Simulation summary

1. InGaZnO4 in the amorphous phase, Zn atom (bonded to 5 O; 2.25 Å from the defect) at interstitial H (charge +1; as a hydroxyl; nearest metals Zn at 2.2 Å, Ga at 2.3 Å, In at 2.4 Å, In at 2.6 Å and Zn at 2.7 Å): HSE06 on r2SCAN geometries (remark: such values missed their lab check; a learned potential made the glass; the sign means little, as η is near 1) quadrupole coupling C_Q of ⁶⁷Zn 21.7 MHz